Computed values

- MnBiSbTe<sub>4</sub>, freestanding sheet, biaxial strain ε<sub>∥</sub> = +3.6%: PBE+U ionization energy 4.98 eV
- W<sub>3</sub>S<sub>4</sub>Se<sub>2</sub>, freestanding sheet, uniaxially strained by +3% along a shortest lattice vector, transverse dimensions unchanged: DFT (PBE) (remark: doubtful) ionization energy 5.12 eV